When C15H16Cl4S2Sn (space group C2/c) is calculated with r2SCAN+rVV10 shifted to the HSE06 gap, the refractive index at 589 nm (along b) is 1.81, the refractive index at 589 nm (at 35° from a) is 1.90 and the refractive index at 589 nm (at 38° from c) is 2.25.

When Zr5S2 (space group C2/c) is calculated with r²SCAN, the states at the Fermi level per eV per atom of its element (Zr 4d) is 0.69 and the states at the Fermi level per eV per atom of its element (S 3p) is 0.048.

We ran r²SCAN on KHTeOF4 (space group P21) and found that its gap slope with pressure is 20.0 meV/GPa, its computed gap slope with log volume is -0.40 eV, its computed least direct gap slope with log volume is 0.04 eV and its hydrostatic bulk modulus is 19.8 GPa.

When Sc3Te2Se (space group C2/m) is calculated with r²SCAN, the formation energy is -1.46 eV/atom.

We ran r2SCAN+rVV10 on Sr4SiP4 (space group P42/nmc) and found that its mean Bader charge (Sr) is 1.43 e, its mean Bader charge (Si) is 1.72 e and its mean Bader charge (P) is -1.86 e.

When SrVTeO6 (space group P-31c) is calculated with r²SCAN, the electrons per atom (filled shells, V 3d) is 2.9, the band centre from the valence band top (filled shells, V 3d) is -3.71 eV, the electrons per atom (filled shells, Te 5s) is 0.7, the band centre from the valence band top (filled shells, Te 5s) is -10.68 eV, the electrons per atom (filled shells, Te 5p) is 1.2 and the band centre from the valence band top (filled shells, Te 5p) is -6.92 eV.

When TiVMoZn (space group P4mm) is calculated with r²SCAN, the elastic constant (C11) is 239 GPa, the elastic constant (C12) is 127 GPa, the elastic constant (C13) is 107 GPa, the elastic constant (C33) is 209 GPa, the elastic constant (C44) is 39.0 GPa and the elastic constant (C66) is 56.8 GPa.

When Rb2NaZnF6 (space group Fm-3m) is calculated with r²SCAN, the net magnetic moment is 0.10 μB/atom.